{"compound": "YMn₂SiP", "space_group": "I4mm", "method": "DFT (r2SCAN)", "remark": "without LO-TO splitting", "highest zone-center phonon frequency [cm⁻¹]": 388}
{"compound": "ZrIrCu", "space_group": "Cmcm", "system": "at 10 GPa", "method": "hybrid DFT (HSE06)", "remark": "without LO-TO splitting", "highest zone-center phonon frequency [cm⁻¹]": 256}